Relaxed structures from a DFT study of Mg on Al's site at the Al core of the 30° Shockley partial in AlSb (F-43m)

They can include metastable forms and reference structures, such as a clean host or a free molecule. Learned potentials proposed many of the starting structures, and made any amorphous part.

The defect in the perfect supercell (Al287MgSb288, charge -1), relaxed in r2SCAN:
576
Lattice="22.7057 -21.4071 0 22.7057 21.4071 0 0 0 17.4789" pbc="T T T"
Sb 22.704 -18.733 0
Al 25.226 -17.841 0
Sb 17.659 -15.16 0.001
Sb 25.226 -15.166 0.001
Al 20.182 -14.271 0
Al 27.748 -14.273 0
Sb 12.613 -11.592 0
Sb 20.181 -11.595 0
Sb 27.747 -11.598 0.001
Al 15.136 -10.702 0
Al 22.704 -10.705 0
Sb 15.136 -8.026 0
Sb 22.702 -8.029 0
Sb 30.247 -8.028 0.015
Al 10.091 -7.133 -0.001
Al 17.659 -7.135 0
Al 25.225 -7.138 0
Sb 10.091 -4.457 0
Sb 17.661 -4.459 0
Sb 25.231 -4.462 0
Sb 32.809 -4.468 -0.002
Al 5.042 -3.567 0
Al 12.614 -3.565 0
Al 20.185 -3.57 0
Al 27.757 -3.573 -0.001
Sb 5.044 -0.892 0
Sb 12.614 -0.889 0
Sb 20.185 -0.894 -0.001
Sb 27.755 -0.895 0
Sb 35.31 -0.864 0.016
Sb 42.887 -0.895 -0.001
Al 7.567 0.002 0
Al 15.138 0.003 0
Al 22.709 -0.002 -0.001
Al 30.28 -0.003 -0.001
Sb 7.568 2.676 0
Sb 15.137 2.678 -0.001
Sb 22.708 2.674 -0.001
Sb 30.276 2.675 0
Sb 37.842 2.682 0.001
Al 10.092 3.572 0
Al 17.662 3.569 -0.001
Al 25.23 3.567 -0.001
Al 32.797 3.573 0
Al 40.364 3.571 0
Sb 10.093 6.245 -0.001
Sb 25.229 6.243 -0.001
Sb 32.795 6.249 0
Al 20.181 7.138 0
Al 27.751 7.136 -0.001
Al 35.319 7.138 0
Al 12.616 7.15 -0.001
Sb 20.181 9.812 -0.001
Sb 27.752 9.812 -0.001
Al 15.155 10.709 0.029
Al 22.702 10.704 0
Al 30.273 10.706 -0.001
Sb 30.275 13.382 -0.001
Al 17.659 14.252 0.027
Al 25.227 14.27 -0.001
Sb 25.227 16.947 -0.001
Al 20.169 17.832 -0.001
Al 22.701 21.404 0.001
Sb 15.18 13.349 0.064
Al 21.441 -17.842 2.185
Sb 21.442 -15.166 2.185
Sb 29.014 -15.162 2.184
Al 16.397 -14.27 2.186
Al 23.964 -14.274 2.186
Sb 16.397 -11.594 2.185
Sb 23.963 -11.598 2.186
Sb 31.539 -11.591 2.183
Al 11.352 -10.701 2.184
Al 18.92 -10.704 2.185
Al 26.486 -10.705 2.186
Sb 11.353 -8.025 2.184
Sb 18.919 -8.028 2.185
Sb 26.474 -8.03 2.191
Sb 34.064 -8.021 2.175
Al 36.607 -7.154 2.187
Al 13.875 -7.133 2.184
Al 21.442 -7.138 2.185
Al 28.995 -7.138 2.193
Sb 6.307 -4.457 2.184
Sb 13.876 -4.458 2.184
Sb 21.446 -4.462 2.184
Sb 29.014 -4.461 2.186
Sb 36.577 -4.467 2.174
Al 8.829 -3.565 2.185
Al 16.399 -3.566 2.184
Al 23.97 -3.571 2.184
Al 31.544 -3.575 2.175
Al 39.098 -3.578 2.177
Sb 1.261 -0.892 2.185
Sb 8.83 -0.89 2.185
Sb 16.399 -0.891 2.184
Sb 23.97 -0.895 2.184
Sb 31.536 -0.894 2.186
Sb 39.1 -0.897 2.182
Al 3.782 0.001 2.185
Al 11.353 0.003 2.185
Al 18.924 -0.002 2.183
Al 26.494 -0.003 2.184
Al 34.053 0.017 2.193
Al 41.621 -0.005 2.183
Sb 3.784 2.676 2.185
Sb 11.353 2.677 2.185
Sb 18.923 2.672 2.183
Sb 26.492 2.674 2.184
Sb 34.053 2.691 2.191
Sb 41.624 2.673 2.184
Al 6.307 3.571 2.184
Al 13.876 3.572 2.185
Al 21.446 3.567 2.184
Al 29.015 3.567 2.184
Al 36.58 3.571 2.186
Sb 13.877 6.245 2.183
Sb 21.445 6.242 2.183
Sb 29.013 6.243 2.184
Sb 36.579 6.248 2.186
Al 8.832 7.142 2.183
Al 16.407 7.12 2.195
Al 23.967 7.135 2.184
Al 31.534 7.139 2.185
Sb 16.41 9.784 2.199
Sb 23.968 9.811 2.183
Sb 31.535 9.815 2.184
Al 11.36 10.712 2.177
Al 18.924 10.702 2.189
Al 26.49 10.704 2.184
Sb 18.95 13.377 2.198
Sb 26.493 13.38 2.183
Al 21.46 14.269 2.194
Al 29.013 14.274 2.184
Sb 21.444 16.946 2.183
Al 23.964 17.838 2.185
Sb 22.704 -18.733 4.37
Al 25.227 -17.84 4.37
Sb 17.657 -15.166 4.37
Sb 25.229 -15.164 4.37
Al 20.18 -14.274 4.37
Al 27.752 -14.27 4.369
Sb 12.612 -11.593 4.37
Sb 20.179 -11.598 4.37
Sb 27.752 -11.594 4.37
Al 15.135 -10.703 4.37
Al 22.702 -10.706 4.371
Al 30.278 -10.701 4.367
Sb 15.134 -8.027 4.369
Sb 22.698 -8.03 4.372
Sb 30.274 -8.026 4.369
Al 10.093 -7.132 4.369
Al 17.657 -7.136 4.369
Al 25.22 -7.137 4.374
Al 32.804 -7.14 4.36
Sb 10.092 -4.456 4.369
Sb 17.66 -4.46 4.369
Sb 25.229 -4.461 4.371
Sb 32.798 -4.462 4.367
Sb 40.362 -4.464 4.367
Al 5.045 -3.565 4.37
Al 12.615 -3.565 4.37
Al 20.184 -3.571 4.368
Al 27.754 -3.57 4.37
Al 35.326 -3.574 4.36
Sb 5.046 -0.89 4.37
Sb 12.615 -0.89 4.37
Sb 20.185 -0.897 4.367
Sb 27.751 -0.893 4.371
Sb 35.317 -0.894 4.369
Sb 42.886 -0.896 4.369
Al 7.568 0.004 4.37
Al 15.138 0.001 4.37
Al 22.708 -0.003 4.368
Al 30.276 -0.003 4.37
Al 37.841 -0.005 4.367
Sb 7.57 2.679 4.37
Sb 15.139 2.675 4.37
Sb 22.708 2.673 4.368
Sb 30.273 2.676 4.371
Sb 37.84 2.674 4.37
Al 10.093 3.574 4.37
Al 17.666 3.558 4.373
Al 25.23 3.566 4.368
Al 32.793 3.576 4.374
Al 40.362 3.564 4.369
Sb 10.094 6.248 4.369
Sb 17.669 6.229 4.376
Sb 25.23 6.242 4.368
Sb 32.793 6.251 4.372
Al 12.619 7.142 4.369
Al 20.187 7.132 4.372
Al 27.752 7.136 4.368
Al 35.317 7.138 4.371
Sb 12.617 9.816 4.367
Sb 20.19 9.806 4.372
Sb 27.753 9.812 4.368
Al 15.145 10.702 4.37
Al 22.71 10.701 4.372
Al 30.273 10.708 4.368
Sb 15.14 13.378 4.384
Sb 22.722 13.377 4.376
Sb 30.277 13.384 4.367
Al 17.663 14.265 4.37
Al 25.238 14.271 4.373
Sb 25.23 16.948 4.37
Al 20.178 17.833 4.369
Al 22.701 21.404 4.37
Al 21.441 -17.842 6.554
Sb 21.443 -15.165 6.554
Sb 29.015 -15.161 6.554
Al 16.395 -14.274 6.554
Al 23.966 -14.272 6.554
Sb 16.395 -11.597 6.554
Sb 23.966 -11.596 6.554
Sb 31.539 -11.591 6.555
Al 11.351 -10.7 6.554
Al 18.917 -10.705 6.554
Al 26.491 -10.703 6.555
Sb 11.352 -8.024 6.554
Sb 18.914 -8.029 6.554
Sb 26.488 -8.028 6.554
Sb 34.058 -8.024 6.555
Al 13.875 -7.133 6.554
Al 21.436 -7.137 6.554
Al 29.016 -7.138 6.555
Al 36.586 -7.139 6.553
Sb 6.309 -4.456 6.554
Sb 13.876 -4.458 6.554
Sb 21.443 -4.462 6.554
Sb 29.015 -4.461 6.555
Sb 36.578 -4.461 6.554
Al 8.831 -3.563 6.554
Al 16.399 -3.568 6.554
Al 23.967 -3.569 6.554
Al 31.542 -3.573 6.555
Al 39.102 -3.576 6.555
Sb 1.26 -0.893 6.554
Sb 8.831 -0.888 6.554
Sb 16.399 -0.893 6.554
Sb 23.967 -0.894 6.554
Sb 31.536 -0.895 6.554
Sb 39.1 -0.897 6.554
Al 3.782 0.001 6.554
Al 11.354 0.005 6.554
Al 18.925 -0.009 6.554
Al 26.49 -0.001 6.554
Al 34.06 -0.003 6.554
Al 41.623 -0.006 6.554
Sb 3.784 2.677 6.554
Sb 11.355 2.679 6.554
Sb 18.928 2.663 6.554
Sb 26.489 2.675 6.554
Sb 34.055 2.676 6.554
Sb 41.625 2.672 6.554
Al 6.307 3.571 6.554
Al 13.878 3.572 6.554
Al 21.448 3.563 6.554
Al 29.012 3.568 6.554
Al 36.579 3.565 6.554
Sb 13.879 6.246 6.555
Sb 21.45 6.237 6.554
Sb 29.011 6.245 6.554
Sb 36.578 6.243 6.554
Al 8.833 7.141 6.554
Al 16.404 7.132 6.554
Al 23.971 7.133 6.554
Al 31.531 7.144 6.554
Sb 16.404 9.806 6.555
Sb 23.974 9.808 6.554
Sb 31.533 9.819 6.554
Al 11.36 10.708 6.555
Al 18.926 10.701 6.555
Al 26.494 10.704 6.554
Sb 18.928 13.377 6.555
Sb 26.503 13.38 6.554
Al 21.449 14.268 6.554
Al 29.021 14.275 6.554
Sb 21.444 16.945 6.554
Al 23.965 17.837 6.554
Sb 22.704 -18.733 8.739
Al 25.227 -17.84 8.739
Sb 17.657 -15.166 8.739
Sb 25.229 -15.164 8.739
Al 20.18 -14.274 8.739
Al 27.752 -14.27 8.74
Sb 12.612 -11.593 8.739
Sb 20.179 -11.598 8.739
Sb 27.752 -11.594 8.74
Al 15.135 -10.702 8.739
Al 22.702 -10.706 8.738
Al 30.278 -10.701 8.742
Sb 15.134 -8.027 8.74
Sb 22.698 -8.03 8.736
Sb 30.274 -8.026 8.74
Al 10.093 -7.132 8.74
Al 17.657 -7.136 8.74
Al 25.22 -7.137 8.735
Sb 10.092 -4.456 8.74
Sb 17.66 -4.46 8.74
Sb 25.229 -4.461 8.738
Sb 32.799 -4.462 8.742
Sb 40.362 -4.464 8.743
Al 5.045 -3.565 8.739
Al 12.615 -3.565 8.739
Al 20.184 -3.571 8.741
Al 27.754 -3.57 8.74
Al 35.327 -3.575 8.75
Sb 5.046 -0.89 8.739
Sb 12.615 -0.89 8.739
Sb 20.185 -0.897 8.741
Sb 27.751 -0.893 8.738
Sb 35.317 -0.894 8.74
Sb 42.886 -0.896 8.74
Al 7.568 0.004 8.739
Al 15.138 0.001 8.739
Al 22.708 -0.003 8.741
Al 30.276 -0.002 8.74
Al 37.841 -0.005 8.742
Sb 7.57 2.679 8.739
Sb 15.139 2.676 8.739
Sb 22.708 2.673 8.741
Sb 30.273 2.676 8.738
Sb 37.84 2.674 8.739
Al 10.093 3.574 8.739
Al 17.666 3.558 8.736
Al 25.23 3.566 8.741
Al 32.793 3.576 8.735
Al 40.362 3.564 8.74
Sb 10.094 6.248 8.74
Sb 17.668 6.229 8.733
Sb 25.23 6.242 8.741
Sb 32.793 6.251 8.736
Al 12.619 7.142 8.741
Al 20.187 7.132 8.738
Al 27.752 7.136 8.741
Al 35.317 7.138 8.738
Sb 12.617 9.816 8.743
Sb 20.19 9.807 8.738
Sb 27.753 9.812 8.741
Al 15.145 10.702 8.74
Al 22.71 10.701 8.738
Al 30.273 10.708 8.741
Sb 15.14 13.378 8.723
Sb 22.722 13.377 8.733
Sb 30.277 13.384 8.741
Al 17.663 14.264 8.74
Al 25.238 14.271 8.736
Sb 25.23 16.948 8.739
Al 20.178 17.833 8.74
Al 22.701 21.404 8.74
Al 32.805 -7.141 8.75
Al 21.441 -17.842 10.924
Sb 21.442 -15.166 10.924
Sb 29.014 -15.162 10.925
Al 16.397 -14.27 10.923
Al 23.964 -14.274 10.924
Sb 16.396 -11.594 10.924
Sb 23.963 -11.598 10.923
Sb 31.539 -11.591 10.927
Al 11.352 -10.701 10.924
Al 18.92 -10.704 10.924
Al 26.486 -10.705 10.923
Sb 11.353 -8.025 10.925
Sb 18.919 -8.028 10.924
Sb 26.474 -8.03 10.918
Sb 34.065 -8.021 10.936
Al 36.608 -7.155 10.92
Al 13.875 -7.133 10.925
Al 21.442 -7.138 10.924
Al 28.995 -7.138 10.916
Sb 6.307 -4.457 10.924
Sb 13.876 -4.458 10.925
Sb 21.446 -4.462 10.925
Sb 29.014 -4.461 10.923
Sb 36.577 -4.468 10.936
Al 8.829 -3.565 10.924
Al 16.399 -3.567 10.925
Al 23.97 -3.571 10.925
Al 31.544 -3.575 10.934
Al 39.098 -3.578 10.933
Sb 1.261 -0.892 10.924
Sb 8.83 -0.89 10.924
Sb 16.399 -0.892 10.925
Sb 23.97 -0.895 10.925
Sb 31.536 -0.894 10.923
Sb 39.101 -0.897 10.927
Al 3.782 0.001 10.924
Al 11.353 0.003 10.924
Al 18.924 -0.002 10.925
Al 26.494 -0.003 10.925
Al 34.053 0.017 10.915
Al 41.621 -0.005 10.926
Sb 3.784 2.676 10.924
Sb 11.353 2.677 10.924
Sb 18.923 2.672 10.926
Sb 26.492 2.674 10.925
Sb 34.053 2.691 10.918
Sb 41.625 2.673 10.924
Al 6.307 3.571 10.925
Al 13.876 3.572 10.924
Al 21.446 3.567 10.925
Al 29.015 3.567 10.925
Al 36.58 3.571 10.923
Sb 13.877 6.245 10.926
Sb 21.445 6.242 10.926
Sb 29.013 6.243 10.925
Sb 36.579 6.248 10.923
Al 8.832 7.142 10.926
Al 16.407 7.121 10.914
Al 23.967 7.135 10.925
Al 31.534 7.139 10.924
Sb 16.41 9.785 10.912
Sb 23.968 9.811 10.926
Sb 31.535 9.815 10.925
Al 11.36 10.712 10.933
Al 18.923 10.702 10.92
Al 26.489 10.704 10.925
Sb 18.949 13.377 10.912
Sb 26.493 13.38 10.925
Al 21.46 14.268 10.914
Al 29.013 14.274 10.925
Sb 21.444 16.946 10.926
Al 23.963 17.838 10.924
Sb 15.178 13.35 13.047
Sb 22.704 -18.733 13.109
Al 25.226 -17.841 13.109
Sb 17.659 -15.16 13.108
Sb 25.226 -15.166 13.108
Al 20.182 -14.271 13.109
Al 27.748 -14.273 13.109
Sb 12.613 -11.592 13.109
Sb 20.181 -11.595 13.108
Sb 27.747 -11.598 13.108
Al 15.136 -10.702 13.109
Al 22.704 -10.705 13.109
Al 30.271 -10.703 13.111
Sb 15.136 -8.026 13.109
Sb 22.702 -8.029 13.109
Sb 30.247 -8.028 13.094
Al 32.774 -7.154 13.124
Al 10.091 -7.133 13.109
Al 17.659 -7.135 13.109
Al 25.226 -7.138 13.109
Sb 10.091 -4.457 13.109
Sb 17.66 -4.459 13.109
Sb 25.231 -4.462 13.109
Sb 32.809 -4.468 13.111
Sb 40.357 -4.469 13.118
Al 5.042 -3.567 13.109
Al 12.614 -3.565 13.109
Al 20.185 -3.57 13.109
Al 27.757 -3.573 13.11
Al 35.329 -3.537 13.125
Sb 5.044 -0.892 13.109
Sb 12.614 -0.89 13.109
Sb 20.185 -0.894 13.11
Sb 27.755 -0.895 13.109
Sb 35.31 -0.864 13.093
Sb 42.887 -0.895 13.109
Al 7.567 0.002 13.109
Al 15.138 0.003 13.109
Al 22.709 -0.002 13.11
Al 30.28 -0.003 13.11
Al 37.84 0.004 13.111
Sb 7.568 2.676 13.109
Sb 15.137 2.677 13.11
Sb 22.707 2.674 13.11
Sb 30.276 2.675 13.109
Sb 37.842 2.682 13.108
Al 10.092 3.572 13.108
Al 17.662 3.568 13.11
Al 25.23 3.567 13.11
Al 32.797 3.573 13.109
Al 40.364 3.571 13.109
Sb 10.093 6.245 13.11
Sb 17.66 6.241 13.11
Sb 25.229 6.243 13.11
Sb 32.795 6.249 13.109
Al 20.181 7.138 13.109
Al 27.751 7.136 13.109
Al 35.319 7.138 13.109
Al 12.615 7.151 13.11
Sb 12.62 9.822 13.118
Sb 20.181 9.812 13.111
Sb 27.752 9.812 13.11
Al 15.156 10.711 13.082
Al 22.702 10.704 13.109
Al 30.273 10.706 13.109
Sb 22.707 13.38 13.11
Sb 30.275 13.382 13.11
Al 17.658 14.252 13.083
Al 25.227 14.27 13.11
Sb 25.227 16.947 13.109
Al 20.168 17.832 13.109
Al 22.701 21.404 13.108
Al 21.447 -17.834 15.294
Sb 21.446 -15.159 15.294
Sb 29.002 -15.175 15.294
Al 16.398 -14.27 15.294
Al 23.968 -14.27 15.294
Sb 16.397 -11.594 15.294
Sb 23.966 -11.595 15.294
Sb 31.518 -11.62 15.294
Al 11.352 -10.701 15.294
Al 18.92 -10.703 15.294
Al 26.489 -10.704 15.294
Al 34.027 -10.695 15.294
Sb 33.976 -8.056 15.294
Sb 11.353 -8.025 15.294
Sb 18.919 -8.027 15.294
Sb 26.485 -8.028 15.294
Al 13.875 -7.133 15.294
Al 21.443 -7.137 15.294
Al 29.011 -7.141 15.294
Mg 36.579 -7.135 15.295
Sb 6.306 -4.458 15.294
Sb 13.876 -4.457 15.294
Sb 21.446 -4.461 15.294
Sb 29.018 -4.463 15.294
Sb 36.58 -4.374 15.294
Al 8.828 -3.565 15.294
Al 16.399 -3.566 15.294
Al 23.971 -3.571 15.294
Al 31.549 -3.577 15.294
Al 39.084 -3.54 15.294
Sb 1.257 -0.896 15.294
Sb 8.83 -0.89 15.294
Sb 16.399 -0.891 15.294
Sb 23.971 -0.894 15.294
Sb 31.54 -0.896 15.294
Sb 39.12 -0.866 15.294
Al 3.779 -0.005 15.294
Al 11.352 0.004 15.294
Al 18.924 -0.001 15.294
Al 26.495 -0.003 15.294
Al 34.062 0.005 15.294
Al 41.635 0.015 15.294
Sb 3.779 2.67 15.294
Sb 11.353 2.679 15.294
Sb 18.923 2.673 15.294
Sb 26.492 2.674 15.294
Sb 34.057 2.683 15.294
Sb 41.632 2.689 15.294
Al 6.3 3.561 15.294
Al 13.876 3.575 15.294
Al 21.445 3.568 15.294
Al 29.015 3.566 15.294
Al 36.581 3.571 15.294
Sb 13.876 6.248 15.294
Sb 21.444 6.243 15.294
Sb 29.013 6.243 15.294
Sb 36.58 6.248 15.294
Al 8.817 7.123 15.294
Al 16.399 7.148 15.293
Al 23.965 7.136 15.294
Al 31.534 7.139 15.294
Sb 16.391 9.818 15.295
Sb 23.966 9.812 15.294
Sb 31.535 9.815 15.294
Al 18.912 10.71 15.294
Al 26.488 10.704 15.294
Sb 18.911 13.383 15.295
Sb 26.492 13.38 15.294
Al 21.431 14.266 15.293
Al 29.012 14.273 15.294
Sb 21.439 16.944 15.293
Al 23.959 17.835 15.294
Al 30.271 -10.703 17.477
Al 32.774 -7.154 17.464
Sb 40.358 -4.468 17.471
Al 35.33 -3.537 17.463
Al 37.84 0.004 17.477
Sb 17.66 6.242 17.477
Sb 12.62 9.821 17.471
Sb 22.707 13.38 17.477
